MgAg2GeTe4 (space group I-42m) by a fit to the RPA's screening (on r²SCAN's bands) => reciprocal screening length 1.12 Å⁻¹